First-principles data

r2SCAN+U predicts that Bi7Ni4AsO24 (P2/c) (remark: the magnetic order is undecided) has a largest atomic moment of 1.68 μB, a magnetisation of 0.00 T and a lead of parallel spins over the best other order of -11 meV per magnetic atom.